One triplet O2 molecule in amorphous Y2O3 (at one cell's bottleneck, centred 1.78 Å from the nearest atom of the undisturbed glass, closest contact O to O 2.12 Å) was studied in PBE0-D3(BJ) on r2SCAN+rVV10 geometries (remark: not checked against measurements; a learned potential made the glass; bonds of the glass change; the search can miss sites where the gas takes an electron or reacts; for the intact gas, which may also react with the glass; the gas reacts beyond the saddle; the gas is partly an ion, which semilocal DFT favours; some of the gas's spin passes to the glass; a lower path may be missing; counted from a lower form of the glass; the top is approximate, as no saddle converged), where its migration barrier from the lowest-energy site to the highest saddle point on the most favorable path through the glass equals 2.66 eV. Within r2SCAN on r2SCAN+rVV10 geometries, one N2 molecule in glassy MgAl2O4 (remark: not checked against measurements; a learned potential made the glass; in some cells a lower path may be missing, or the gas is partly an ion, which semilocal DFT favours, or what the saddle joins is unconfirmed, or the top is approximate, as no saddle converged) is found to have an activation energy for diffusion, from the most stable site to the top of the easiest path through the glass (median of 5 cells) of 2.90 eV.